Computed values

(101) facet of anatase TiO2, fluorinated with 10.3 F per nm², reaction Ti(NMe2)* + F* + Ga(NMe2)3(g) → Ti(NMe2)2* + GaF(NMe2)2(g) at a top Ti atom (originally bonded to 4 O and 2 F), 1.16 nm² supercell | HSE06-D3(BJ)//r2SCAN+rVV10 (remark: not checked against measurements; a state may be metastable) | energy of reaction for ligand uptake: 0.32 eV
amorphous oxide of Ga and Zn in the atomic ratio 2:1, Ga atom (bonded to 4 O at 1.81 to 1.96 Å) (the lower in coupling of 2 such), undefected host, quenched structure no. 4 | r2SCAN with semicore states (remark: such values missed their lab check; a learned potential made the glass) | nuclear quadrupole coupling constant C_Q of ⁷¹Ga: 21.5 MHz
Si at an W site in a-W64B20N16, averaged over sites | r²SCAN (remark: a learned potential made the glass) | net atomic charge of Si from Bader analysis: 0.42 e | VB(Si): 11.6 Å³ | Si magnetic moment: 0 Bohr magnetons | nearest-neighbor distance of Si: 2.16 Å
(CH3)3CNH2 adsorbed on Mo(110) precovered with 10.7 NH per nm², 1.12 nm² cell | optB88-vdW//rev-vdW-DF2 (remark: the same calculation in rev-vdW-DF2 missed its lab check on clean surfaces) | Ead (negative = bound): -0.75 eV | adsorption energy difference from the bare surface (positive if weaker): 0.65 eV
amorphous InGaZnO4 with 6.9 OH per nm², band of the Zn-O stretch of O bonded to two Ga and two Zn (mixed with the Zn-C stretch of CH2 bonded to C and Zn; one mode per cell) at the reacting site before the step O-H* + O-ZnEt* → (O)2Zn* + C2H6 (earlier: ZnEt2 binds at O-H and loses Et as C2H6), 1.2 nm² cell | r2SCAN+rVV10 (remark: such values missed their lab check in r2SCAN+rVV10; one small patch, and a learned potential made the glass) | vibrational frequency in the harmonic approximation: 582 1/cm | harmonic vibrational frequency upon H-to-D isotopic substitution: 575 1/cm
4-atom zinc cluster on the (111) surface of aluminum, most favorable adsorption geometry found, cluster unreacted with the surface | r2SCAN+rVV10 (remark: this method missed its lab check) | binding energy per atom relative to isolated adatoms (positive = bound): 0.36 eV | dissociation energy for loss of one atom as an isolated adatom: 0.55 eV | formation energy per metal atom (reference: bulk metal): 0.37 eV | energy released per atom on forming the adsorbed cluster from free gas-phase atoms (positive if exothermic): 1.31 eV | reaction energy for dissociation into adsorbed fragments of 2 and 2 atoms: 0.74 eV
Cu(111) (clean surface), O atom (in C11H10Co2O5; bonded to C; O-C 1.14 Å) of the adsorbed product of the step CCTBA → CO* + C11H10Co2O5* (CCTBA dissociates at its Co-C bond), surface concentration Γ = 1.14 nm⁻² | PBEsol ΔSCF on r2SCAN+rVV10 geometries (remark: not checked against measurements; the product may have lower forms; a charge-transfer final state, so the main line may lie higher) | ΔEB(O 1s) + Φ(adsorbate-free surface), relative to gaseous Co2(CO)6(HC≡CtBu), O bonded to C: -1.51 eV
shorted metal-ferroelectric-metal structure of Pca2_1 HfO2(001) with Ti-terminated TiN(111) as top and bottom electrodes, 8 cation planes thick, rock-salt TiN strained to fit the film, abrupt single-domain model, polarization counted from cubic fluorite, with 1/2 O removed for each outermost cation at its top interface, polarized toward the top interface | LDA on r2SCAN+rVV10 geometries (remark: not checked against measurements; electrons in the film probably pin an interface's barrier) | change in the top electron barrier on going from the stoichiometric to the off-stoichiometric interface: -0.70 eV
polar orthorhombic (Pca21) ZrO2 with Ca on 6.25% of the cation sites and compensating vacancies on 3.12% of the O sites, (001) film at 0% biaxial strain, one quasi-random Zr30Ca2O62 cell, uniform polarization reversal with oxygen crossing the cation planes, through Pbcm | r2SCAN+rVV10 (remark: this method missed its lab check; the polar phase is strongly distorted; real films switch at far lower fields) | theoretical intrinsic coercivity from the steepest slope of the polarization-reversal path, forward: 15.2 MV/cm | homogeneous-switching coercive field from the path's steepest slope, backward: 19.5 MV/cm
amorphous In-Ga-Zn-O (In:Ga:Zn = 3:2:1), Ga atom (bonded to 4 O; 3.15 Å from the defect) at interstitial H (charge -1; as H on metal; nearest metals Zn at 1.7 Å, Zn at 1.8 Å, Ga at 3.1 Å, Zn at 3.1 Å and Ga at 3.2 Å) | r²SCAN (remark: such values missed their lab check; a learned potential made the glass; usually not the lowest form at this charge) | nuclear quadrupole coupling constant C_Q of ⁷¹Ga: 10.5 MHz | ηQ: 0.71
ordered Ga0.25Al0.75P in #215, Li atom occupying a Ga lattice site (Li_Ga), ordered alloy, chemical potentials referenced to the elemental phases | HSE06 (remark: not checked against measurements) | formation energy ΔEf with the Fermi level at the center of the bandgap: 1.74 eV | equilibrium charge state for a mid-gap Fermi level: -2 e | formation energy at the VBM for charge state +4: 2.14 eV | formation energy at the VBM for charge state 0: 2.76 eV | formation energy at the VBM for charge state -2: 4.05 eV
zincblende GaAs, Ta interstitial (Ta_i), lowest formation energy configuration for each q | HSE06 | ΔEf (q = 0) at a hydrostatic volume change ΔV/V0 = -1.5%: 84 meV | E_f(ε) − E_f(0) for charge state q = 0, biaxial strain ε = -2% in the (001) plane, most favorable orientation: 106 meV | formation enthalpy change of the defect in charge state 0 with uniaxial loading along [110] to -1% strain, preferred orientation: 10 meV
ferroelectric LiTaO3 in #161, Br atom occupying an O lattice site (Br_O) | r2SCAN with HSE06 band edges + a polaron self-interaction correction (remark: the host's gap is unsure; this method missed its lab check) | transition level ε(+/0) measured from the VBM: 4.93 eV | transition level ε(+/0) measured down from the CBM: 0.50 eV
Al diffusion along the Cu(111)/Ti(0001) coincidence interface, 4:3 surface cells in registry, relative rotation 30°, titanium strained by -0.6% and -0.6% | RPBE (remark: the same calculation in r2SCAN missed its lab check; an idealized interface) | Q ∥ [-101] (incl. any defect formation): 1.35 eV | Q ∥ [1-21] (incl. any defect formation): 1.35 eV
Ge–O bond-breaking reaction in aqueous OH⁻ etching of SiGe oxide, modeled by the Ge(OH)3-OSiH3 cluster, extra explicit waters: 6, etchant: 1 M, mechanism: associative | LC-ωPBE-D3(BJ)/SMD//B3LYP-D4 (remark: this method missed its lab check; in ωB97M-V/SMD it lies below a neighboring minimum, so is no barrier from that side) | ΔG(separated reactants → TS2) at 25 °C (H transfer): 10.3 kJ/mol
the reaction CHCHCCHO* → CHCHCCO* + H* on Rh(100) | rev-vdW-DF2 (remark: this method missed its lab check) | activation barrier relative to the adsorbed reactant: 0.76 eV
adsorbed HCN on the Si-terminated (110) surface of Mo3Si at a preadsorbed Si coverage of 17.7 atoms nm⁻², supercell area of 1.35 nm² | r2SCAN+rVV10//rev-vdW-DF2 (remark: the same calculation in rev-vdW-DF2 missed its lab check on clean surfaces; the search may have missed a lower arrangement of the layer) | Ead (negative = bound): -1.56 eV | adsorption energy difference from the bare surface (positive if weaker): 0.03 eV
OH⁻-induced Ge-H bond rupture in the Ge(SiH3)3-H cluster of SiGe, with N(CH3)4⁺, in water, 3 extra explicit H2O, [preassociated etchant] = 1 M, direct route, no adduct | ωB97M-V/SMD//B3LYP-D4 (remark: this method missed its lab check; no saddle was found, so a constrained structure stands in for it) | TS1 Gibbs energy minus the sum of the isolated reactant Gibbs energies (Ge-O formation, Ge-H scission, T = 25 °C): 117.5 kJ/mol
clean GaP(110), etch step *PH + HF(g) → F (on 1 Ga) + *PH-H (HF splitting its H-F bond; once the site has reacted with 1 HF), 1.25 nm² supercell | r2SCAN+rVV10 | zero-point correction to the activation barrier from the adsorbed state: -0.08 eV | ΔZPE of the transition state relative to the separated reactants: -0.06 eV | ZPE contribution to the adsorption energy of the unreacted adsorbed state: 0.02 eV | ZPE correction to the reaction energy (separated reactants → product): 0.02 eV
monoclinic HfO2 in P21/c, F on O's site next to Zr on Hf's site, charge +1, on the O site with 3 Hf at 2.04 to 2.14 Å, atom: Hf with 6 O at 2.04 to 2.22 Å and 1 F at 2.18 Å, 2.2 Å from the defect | r²SCAN | QTAIM atomic charge of Hf in the ground state: 2.67 e | defect-induced change in the Bader charge on hafnium: 0.02 e
zircon-type ZrSiO4, N–vacancy defect pair (N_O–Vac_O), charge +2, spin 1/2, about Cs symmetry, nucleus: O with 1 Si at 1.63 Å and 2 Zr at 2.15 to 2.29 Å, 2.89 Å from the atom with the most spin, mean of 2 alike | HSE06 | ¹⁷O A-tensor eigenvalue of smallest magnitude: 0.34 MHz | intermediate-magnitude principal value of the ¹⁷O hyperfine tensor: 0.45 MHz | largest-magnitude principal value of the ¹⁷O hyperfine tensor: -5.93 MHz | core-polarisation term of the isotropic ¹⁷O HFCC: 1.48 MHz
HfO2/SiO2 on Si(001), Si atom (bonded to 3 O at 1.61 to 1.70 Å and 1 Si at 2.38 Å; 1.1 Å from the defect's centre; 1.2 Å into the amorphous SiO2 from the SiO2/HfO2 interface nearest the channel's upper face) at an O vacancy (charge 0; 1.6 Å into the amorphous SiO2 from the SiO2/HfO2 interface nearest the channel's upper face) in a stack | HSE06 (remark: one small model of the interface) | ground-state intrinsic atomic orbital (IAO) charge on the silicon atom: 1.29 e
pristine Si0.5Ge0.5(100) with buckled dimers in a p(2×2) arrangement, C atom (bonded to 2 H and C, and to Si of the surface) of intact adsorbed C2H4, surface concentration Γ = 0.82 nm⁻² | PBEsol ΔSCF on r2SCAN+rVV10 geometries (remark: not checked against measurements; one random arrangement of the alloy) | C 1s XPS chemical shift referenced to the C atom bonded to C and 2 H in the free C2H4 molecule: -2.13 eV
oxygen vacancy with N added, close to the interface between Al2O3 and Ga-terminated GaAs(001), 0.1 Å into the amorphous Al2O3 from interface 1, the upper cation-terminated (001) face of GaAs against Al2O3 | HISS (remark: one site in one model; includes a wider rearrangement of the stack; a lower structure may be missing; not checked against measurements) | passivation reaction energy relative to N2 molecules, with the Fermi level at GaAs midgap (negative if exothermic): 0.47 eV | reaction energy of passivation by NH3 with 3/2 H2 released (negative if exothermic), EF at mid-gap of GaAs: 1.70 eV
Ti(CH3)Cl3(ads) on C54-TiSi2(111) (Si-term., 5.9 I/nm² preadsorbed), supercell area of 1.36 nm² | rev-vdW-DF2 (remark: this method missed its lab check on clean surfaces; an adsorbed state may be short-lived; the layer has a lower arrangement that the search missed) | Ead (negative = bound): -0.47 eV
bare tetragonal SrTiO3(001), TiO2-ended, ordered monolayer of the alcohol C10H5F17O (R-OH → RO* + H*, R = 1H,1H,2H,2H-perfluorodecyl, H* on a surface anion), 3.3 molecules per nm², 1 per cell | BEEF-vdW on rev-vdW-DF2 geometries (remark: this kind of calculation missed its lab check; such changes were mostly too negative) | coating-induced vacuum level shift without band bending: 0.54 eV
reaction Al(C2H5)3* → Al(C2H5)2* + C2H5* on Al/Co-terminated CoAl(110) precovered with 4.4 C2H5 per nm², supercell area of 0.91 nm² | harmonic transition-state theory on RPBE//rev-vdW-DF2 (remark: an adsorbed state may be short-lived; it may split as it lands; the layer rearranges into a higher form than its reference, and a lower one may exist; getting through the layer probably has a higher barrier; may be too fast, as any rise to the separated fragments isn't counted; the reactant is unbound in this method, so this means little) | log10 kf(200 °C) in s⁻¹: -10.1 | log10 kf(300 °C) in s⁻¹: -6.6 | log10 kf(400 °C) in s⁻¹: -4.1
cubic Y2O3 in Ia-3, Co on Y's site, on the Y site with 6 O neighbours at a mean 2.28 Å, net spin 5 μB at charge +3 and 6 μB at charge +2 | HISS (remark: the same atoms are lower as another defect; may be a broken-symmetry spin state; the spin is unsure; a lower electronic state was found; the host also self-traps holes; such values missed their lab check) | vertical excitation energy from the VBM to the defect level, initial charge state +3: 2.25 eV
luzonite Ga0.75Al0.25As, K atom occupying a Ga lattice site (K_Ga), ordered alloy, chemical potentials referenced to the elemental phases | HSE06 (remark: not checked against measurements) | formation energy ΔEf with the Fermi level at the center of the bandgap: 3.47 eV | equilibrium charge state for a mid-gap Fermi level: -2 e | formation energy at the VBM for charge state +1: 3.46 eV | formation energy at the VBM for charge state 0: 3.74 eV | formation energy at the VBM for charge state -1: 4.37 eV | formation energy at the VBM for charge state -2: 5.14 eV
Lu-doped InGaZnO4 (R3m, 11.1% of Zn sites substituted, 1.4×10²¹ cm⁻³), Ga and Zn on separate crystal planes, periodically arranged neutral dopants, cell fixed to the undoped r2SCAN one, spin-orbit interaction omitted | TASK on r2SCAN geometries (remark: not checked against measurements) | EF relative to the CB edge: 1.240 eV
the aqueous cleavage of the Ge-O bond of Ge(OGeH3)(OH)2-OGeH3 (a cluster model of GeO2) by HF with H3O⁺, 3 further explicit waters, etchant at 1 mol/L, its parts already together, an alternative to the lowest path found, associative path | LC-ωPBE-D3(BJ)/SMD//B3LYP-D4 (remark: this method missed its lab check) | activation free energy at 25 °C (largest rise from the reactants or any earlier minimum): 38.4 kJ/mol
the first intermediate in the aqueous cleavage of the Si-Si bond of SiH2F-SiH3 (a cluster model of silicon) by HF2⁻ with NH4⁺, 3 further explicit waters, etchant at 1 mol/L, its parts already together, associative path; at this point: adduct | B3LYP-D4/C-PCM | interatomic distance r(Si-Si) for the bond to the departing group: 2.349 Å